Simulation summary

Task: estimate the r²SCAN result for Ti substituting for Hf in a TiN(001)/monoclinic HfO2(010)/TiN(001) stack (10.6 Å from the electrode's outer plane at interface 1, in the monoclinic HfO2, at a site bonded to 7 O, 9.4×10¹³ per cm²) (remark: one site in one model).
Answer: closest-neighbor bond length of the Ti atom, to O 1.98 Å